DFT results

1. Sc3ZrIr4 (R-3m): r²SCAN Sc 3d electron count per atom (filled states) 1.8, occupied Sc 3d band centre relative to E_F -3.27 eV, Zr 4d electron count per atom (filled states) 3.0, occupied Zr 4d band centre relative to E_F -3.72 eV, Ir 5d electron count per atom (filled states) 8.1, occupied Ir 5d band centre relative to E_F -3.40 eV